With DFT (LDA), we obtain for Sc2OsPd (P4/mmm, no. 123) a DOS near EF (about ±0.2 eV) of 0.304 states/eV per atom.
With PBEsol+D3(BJ), we obtain for CS14 (R-3m) (remark: without LO-TO splitting) a maximum zone-center phonon frequency (no LO-TO splitting) of 1523 cm^-1.